PBE+D3(BJ) run on LiS₂Sc in P3m1, No. 156, neutral sulfur monovacancy (VS) (site 1 of 6), 36-atom cell (remark: doubtful: the moment doesn't fit the electron count, so bands are partly filled on this k-mesh) finished: net spin moment of the cell = 1.378 μB, largest spin moment on one atom = 0.325 μB